Within SCAN, Cs4Re6Se13 (C2/c) (remark: doubtful: it includes the strain energy of another functional's geometry) is found to have a formation energy of -0.7 eV atom⁻¹.